Formula & Space group & Functional & Remark & Highest optical phonon frequency at Γ [cm-1] \\
\hline
PtNiAl & P3m1 & EAM (force field) & doubtful: it relaxed to a cell whose proportions differ from the given one's by over 8%; without LO-TO splitting & 284 \\